We ran LAK on r2SCAN geometries on the F-43m SiGe host with oxygen incorporated at 3.12% of the silicon lattice positions (7.3×10²⁰ cm⁻³) (ordered alloy at its undoped r2SCAN lattice constants, regularly spaced neutral dopants with local 3m symmetry, without spin-orbit effects) (remark: not checked against measurements; another form is close in energy, and other methods may prefer it) and found that its theoretical mean energy of the lowest impurity band in the gap (above the valence band edge) is 0.10 eV, its theoretical bottom of the lowest impurity band in the gap (above the valence band edge) is -0.17 eV, its theoretical top of the lowest impurity band in the gap (above the valence band edge) is 0.21 eV, its filling of the lowest impurity band in the gap is 100 %, its share on O of the lowest impurity band in the gap is 9 % and its share on O's neighbors of the lowest impurity band in the gap is 40 %.